DFT results

Within HSE06, the Au_Si-Na_i complex in diamond cubic Si (space group Fd-3m) (charge +1, spin 1/2, about Cs symmetry, nucleus: Si with 4 Si at 2.33 to 2.36 Å, 2.33 Å from the atom with the most spin, mean of 2 alike) (remark: the ground state is unsure; the isotropic part lacks core polarization) is found to have an isotropic ²⁹Si hyperfine coupling a of -6.19 MHz and an axial ²⁹Si hyperfine coupling b (A∥ = a + 2b) of -4.17 MHz.